With DFT (LDA), we obtain for MnFeGe2 (P4/mmm) (under biaxial strain of -0.75% in the (100) plane) a magnetic moment of 0.00 μB per atom.
With hybrid DFT (HSE06), we obtain for Pt6Ag2Zn (Fmmm) (+1.2% biaxial strain in the (001) plane) a calculated band-gap energy of 0.00 eV.
With PBEsol+D3(BJ), we obtain for MgSiSe3 (C2/c) a calculated band-gap energy of 1.29 eV.
With DFT (r2SCAN), we obtain for Sn4PbCdSe6 (C2/m) a calculated density of 6.463 g/cm3, an average nearest-neighbor distance of 2.900 Å, a unit-cell parameter a of 7.381 Å, a lattice constant b of 12.64 Å, a cell parameter along the c axis of 7.394 Å and a conventional unit cell angle β of 109.2 degrees.
Calculations on NaScSn2O6 (R3) with SevenNet-l3i5+D3(BJ) (machine-learned potential) yield a Hill-averaged shear modulus GH of 67.12 GPa, a polycrystalline Young's modulus (Hill) of 173.9 GPa, a C11 of 247.4 GPa, a C12 of 116.3 GPa, a C13 of 89.37 GPa and a C33 of 201.4 GPa.
With rVV10, we obtain for C6H4N2O4 (P21/c) an optical absorption threshold at 10 per micron of 2.442 eV, a reflectance at 589 nm of 17.21 %, a n(589 nm) of 2.418, an extinction coefficient κ (λ = 589 nm) of 0.011, a n(193 nm) of 0.943 and an extinction coefficient κ (λ = 193 nm) of 0.322.
Calculations on Lu2NO (R-3m) with DFT-PBEsol yield a calculated density of 12.35 g/cm3, an average nearest-neighbor distance of 2.322 Å, a unit-cell parameter a of 3.302 Å, a cell parameter along the c axis of 16.23 Å and a mean Lu-site bond distance (CN = 6) of 2.338 Å.
Calculations on C6H8S4 (P1) (under an applied pressure of 4 GPa) with rVV10 yield an average volume per atom of 10.7 A^3/atom.
With HISS, we obtain for InNi3Sn3 (Cm) a calculated band-gap energy of 0.00 eV.
With GAM, we obtain for Zr2Ta5 (I4/mmm) a density of states N(E) averaged over approximately EF ± 0.2 eV of 1.435 states/eV per atom.
Calculations on Zr2O (P-3m1) with WC yield an average volume per atom of 15.7 A^3/atom.
Calculations on ScAsO3 (R3m) with PBEsol0+SOC (remark: without LO-TO splitting) yield an ω_max(Γ) of 777 cm^-1.
Calculations on TiAgGa (P63/mmc) (+1.5% biaxial strain in the (0001) plane, other dimensions held) with optB88-vdW yield a density of states N(E) averaged over approximately EF ± 0.2 eV of 0.939 states/eV per atom.
Calculations on Ti2ZrSeTe5 (P3m1) with DFT (LDA) yield a density of states N(E) averaged over approximately EF ± 0.2 eV of 0.461 states/eV per atom.
Calculations on tetragonal copper nitroprusside (FeCuC5N6O) with MS1 yield a magnetic moment of 0.07 μB per atom.
With HSEsol, we obtain for Ba2CoPtN (P4/mmm) (remark: not the ground state; doubtful) a C33 of 270.8 GPa, a C44 of 14.20 GPa, a Poisson's ratio (Voigt–Reuss–Hill average) of 0.326, a longitudinal acoustic velocity (polycrystalline average) of 3.802 km s⁻¹, a polycrystalline transverse sound velocity of 1.930 km s⁻¹ and a Debye temperature ΘD from the average sound velocity of 230.8 K.